With DFT (PBEsol), we obtain for InSi2 (space group R-3m) an electrical resistivity at 300 K of 17.8 μΩ·cm.
With DFT (r2SCAN), we obtain for TaMo4CN4 (space group P3m1) an electrical resistivity at 300 K of 38.2 μΩ·cm.
Calculations on Mg3Rh2Au (space group Cmmm) with DFT (PBEsol) yield an electrical resistivity at 300 K of 5.0 μΩ·cm.
Calculations on SrMg2Zn2Ga2 (space group R-3m) with DFT (r2SCAN) yield an electrical resistivity at 300 K of 17.2 μΩ·cm.